Nb2Ta4TiHfC8 in P-1 by PBEsol => electronic density of states near the Fermi level (within about 0.4 eV) 0.313 states/eV per atom, mixing energy relative to TiTa2NbC4 and HfTa2NbC4 in the C2/m structure 4.121 meV atom⁻¹